Q: What does PBEsol give for Si-site Mo at the (101) twin boundary in NiSi (MnP structure type) (one solute per 1.01 nm² of boundary area) (remark: not checked against measurements)?
A: The lowest segregation energy, referenced to a substitutional site in bulk NiSi (negative values favour segregation) is -1.19 eV.